Calculated properties

We ran vdW-DF2 on TiAl3-type InPd3 (at a pressure of 5 GPa) and found that its DOS within ~0.2 eV of E_F is 0.406 states/eV per atom and its average Fermi velocity is 6.483 10⁵ m/s.

When CoRh4Ti5 in P4/mmm is calculated with PBEsol, the DOS within ~0.2 eV of E_F is 1.294 states/eV per atom.